Simulation summary

A (001)-oriented slab of Au4Cu2Zn3 (thickness t ≈ 12 Å (ordered-cell indices), Pd substitution at the outermost Au sites) was studied in DFT-PBEsol, where its electron work function equals 4.7 eV.